CAM-B3LYP predicts that Re substituting for Si (Re_{Si}) in zinc blende SiGe (1 of 27 replaced) has a net spin magnetization integrated over the cell of 1 μ_B and a largest single-site spin moment (m_max) of 0.931 μ_B.

PBEsol predicts that a neutral Cd monovacancy (V_{Cd}) in Cd₂HgO₃ [Cm, no. 8] (simulation box of 30 atoms) (remark: doubtful: the moment doesn't fit the electron count, so bands are partly filled on this k-mesh) has a net spin magnetization integrated over the cell of 1.807 μ_B and a largest single-site spin moment (m_max) of 0.186 μ_B.

r2SCAN predicts that P substituting for Se in KBiSeTe [R3m] (1 in 7) has a net spin magnetization integrated over the cell of 0.950 μ_B and a largest single-site spin moment (m_max) of 0.238 μ_B.

PBEsol+D3(BJ) gives a neutral I monovacancy (V_{I}) in K₂TeBr₄I₂ [C2/m, no. 12] (simulation box of 36 atoms) a net spin magnetization integrated over the cell of 1 μ_B and a largest single-site spin moment (m_max) of 0.466 μ_B.

N12 predicts that H substituting for O (site 1 of 2) in Sr2MnAsO6 [I4/m] (1 in 24) has a net spin magnetization integrated over the cell of 16.94 μ_B and a largest single-site spin moment (m_max) of 3.662 μ_B.

HISS predicts that the neutral Te self-interstitial (Teᵢ) in MnTe₂ [Cmcm, no. 63] (simulation box of 24 atoms) has a net spin magnetization integrated over the cell of 0.615 μ_B and a largest single-site spin moment (m_max) of 4.371 μ_B.

r2SCAN predicts that Ca substituting for K (Ca_{K}) (site 1 of 2) in Cs₃RbK₂Sb₂ [P3m1, no. 156] (1 of 8 replaced) (remark: doubtful: the moment doesn't fit the electron count, so bands are partly filled on this k-mesh) has a net spin magnetization integrated over the cell of 0.750 μ_B and a largest single-site spin moment (m_max) of 0.098 μ_B.

HSE12 predicts that Br substituting for S (Br_{S}) in spinel Lu₂FeS₄ (1 of 16 replaced) has a net spin magnetization integrated over the cell of 15.41 μ_B and a largest single-site spin moment (m_max) of 3.543 μ_B.

r2SCAN predicts that V substituting for In in YInO3 [P63cm] (1 in 6) has a net spin magnetization integrated over the cell of 2 μ_B and a largest single-site spin moment (m_max) of 1.610 μ_B.

MS-B86bl predicts that a neutral Bi antisite on the Mo site (Bi_{Mo}) in MoBiF₆ [R3̄, no. 148] (simulation box of 32 atoms) has a net spin magnetization integrated over the cell of 9 μ_B and a largest single-site spin moment (m_max) of 2.590 μ_B.

rVV10 predicts that Ru substituting for Si (Ru_{Si}) in orthorhombic SiSe₂ [Ibam, no. 72] (1 of 12 replaced) has a net spin magnetization integrated over the cell of 2 μ_B and a largest single-site spin moment (m_max) of 1.057 μ_B.

PBEsol predicts that Cu substituting for Fe (Cu_{Fe}) in MnFe₂Al [I4/mmm, no. 139] (1 of 16 replaced) (remark: doubtful: the moment doesn't fit the electron count, so bands are partly filled on this k-mesh) has a net spin magnetization integrated over the cell of 1.146 μ_B and a largest single-site spin moment (m_max) of 2.249 μ_B.

HSE12 gives Pd substituting for Si (Pd_{Si}) (site 6 of 8) in 24R-SiC (12.5% Pd-doped) (remark: doubtful) a net spin magnetization integrated over the cell of 0.080 μ_B.

r2SCAN+rVV10 gives Pb substituting for In in NaMg2InSe4 [I-42m] (1 in 5) a net spin magnetization integrated over the cell of 1 μ_B and a largest single-site spin moment (m_max) of 0.144 μ_B.

PBEsol predicts that a neutral Ti monovacancy (V_{Ti}) (7-fold site) in Ti₄Ir₂Co [R3̄m, no. 166] (simulation box of 28 atoms) (remark: doubtful) has a net spin magnetization integrated over the cell of 0.000 μ_B.

AM05 predicts that the neutral Te self-interstitial (Teᵢ) in Sr₄Te₃ [R3̄m, no. 166] (simulation box of 28 atoms) (remark: doubtful) has a net spin magnetization integrated over the cell of 0.154 μ_B and a largest single-site spin moment (m_max) of 0.003 μ_B.

WC predicts that Nb substituting for Sn (Nb_{Sn}) in chalcopyrite ZnSnP₂ [I4̄2d, no. 122] (1 of 8 replaced) has a net spin magnetization integrated over the cell of 0.980 μ_B and a largest single-site spin moment (m_max) of 0.666 μ_B.

BLYP predicts that As substituting for O (As_{O}) (site 1 of 3) in θ-Al₂O₃ [C2/m, no. 12] (1 of 36 replaced) has a net spin magnetization integrated over the cell of 1 μ_B and a largest single-site spin moment (m_max) of 0.249 μ_B.

mBEEF gives Sb substituting for Pt (Sb_{Pt}) in Sr₃ZnPtO₆ [R3̄c, no. 167] (1 of 4 replaced) a net spin magnetization integrated over the cell of 1 μ_B and a largest single-site spin moment (m_max) of 0.257 μ_B.

HSE06 predicts that Sn substituting for Al (Sn_{Al}) (site 1 of 4) in NiCu₅Al₄ [P3m1, no. 156] (8.33% Sn-doped) (remark: doubtful) has a net spin magnetization integrated over the cell of 3.67 μ_B.

PBEsol predicts that Os substituting for Fe (Os_{Fe}) (site 1 of 3) in Fe₄OF₇ [Imm2, no. 44] (1 of 12 replaced) (remark: doubtful: the moment doesn't fit the electron count, so bands are partly filled on this k-mesh) has a net spin magnetization integrated over the cell of 2.892 μ_B and a largest single-site spin moment (m_max) of 3.583 μ_B.

DD-RSH-CAM gives As substituting for O (As_{O}) in delafossite YCuO₂ [R3̄m, no. 166] (1 of 14 replaced) a net spin magnetization integrated over the cell of 1 μ_B and a largest single-site spin moment (m_max) of 0.269 μ_B.

r2SCAN gives Ge substituting for Se (Ge_{Se}) in zinc blende ZnSe (1 of 16 replaced) a net spin magnetization integrated over the cell of 2 μ_B and a largest single-site spin moment (m_max) of 0.469 μ_B.

vdW-DF2 predicts that Ag substituting for Al in delafossite CuAlO2 [R-3m] (1 in 16) has a net spin magnetization integrated over the cell of 2 μ_B and a largest single-site spin moment (m_max) of 0.627 μ_B.